Q: What does PBEsol on HSE06 geometries give for H_i in alpha-alumina [R-3c, rhombohedral] (charge 0, spin 1/2, about S6 symmetry, nucleus: Al with 6 O at 1.85 to 1.97 Å, 5.51 Å from the atom with the most spin, mean of 6 alike) (remark: this charge is never the stable one; the isotropic part lacks core polarization)?
A: The a_iso(²⁷Al) is 2.15 MHz and the axial hyperfine coupling constant b of ²⁷Al with A∥ = a + 2b is 0.14 MHz.

Q: What does HSE06 give for v_N in w-aluminum nitride (charge -2, spin 1/2, about Cs symmetry, nucleus: Al with 4 N at 1.86 to 1.90 Å, 5.24 Å from the atom with the most spin, mean of 2 alike) (remark: the isotropic part lacks core polarization)?
A: The a_iso(²⁷Al) is 28.7 MHz and the axial hyperfine coupling constant b of ²⁷Al with A∥ = a + 2b is 1.70 MHz.

Task: estimate the DD-PBE0 on HSE06 geometries result for the (Al_Si + N_O) complex in quartz (silica) [P3221, trigonal] (charge 0, spin 1, about C1 symmetry, nucleus: Al with 3 O at 1.69 to 1.70 Å and 1 N at 1.93 Å, part of the defect, 1.93 Å from the atom with the most spin) (remark: the isotropic part lacks core polarization).
Answer: a_iso(²⁷Al) -16.4 MHz and axial hyperfine coupling constant b of ²⁷Al with A∥ = a + 2b 1.17 MHz

Task: estimate the HSE06 result for the (Al_Si + v_Si) complex in diamond cubic silicon (charge -1, spin 1, about D3d symmetry, nucleus: Al with 6 Si at 2.74 to 2.76 Å, part of the defect, 2.74 Å from the atom with the most spin) (remark: the ground state is unsure; the isotropic part lacks core polarization).
Answer: a_iso(²⁷Al) -75.9 MHz and axial hyperfine coupling constant b of ²⁷Al with A∥ = a + 2b 0.79 MHz

Task: estimate the HSE06 result for the (Al_Si + v_N) complex in disilicon dinitride oxide [Cmc21, orthorhombic] (charge +1, spin 1/2, about C1 symmetry, nucleus: Al with 1 O at 1.67 Å and 2 N at 1.78 Å, part of the defect, 3.67 Å from the atom with the most spin) (remark: this charge is never the stable one; not fully relaxed; the isotropic part lacks core polarization).
Answer: a_iso(²⁷Al) -2.06 MHz and axial hyperfine coupling constant b of ²⁷Al with A∥ = a + 2b 0.45 MHz

Q: What does r2SCAN on HSE06 geometries give for Al on Ti's site next to a vacancy of O in rutile TiO2 [P42/mnm] (charge +2, spin 1/2, about C1 symmetry, nucleus: Al with 5 O at 1.77 to 1.92 Å, part of the defect, 1.92 Å from the atom with the most spin) (remark: the isotropic part lacks core polarization)?
A: The a_iso(²⁷Al) is -21.2 MHz and the axial hyperfine coupling constant b of ²⁷Al with A∥ = a + 2b is 1.01 MHz.

Task: estimate the HSE06 result for Al on Si's site in HfSiO4 [I41/amd] (charge 0, spin 1/2, about Cs symmetry, nucleus: Al with 4 O at 1.70 to 1.82 Å, part of the defect, 1.82 Å from the atom with the most spin) (remark: a lower, rearranged state exists; the isotropic part lacks core polarization).
Answer: a_iso(²⁷Al) -21.6 MHz and axial hyperfine coupling constant b of ²⁷Al with A∥ = a + 2b 1.45 MHz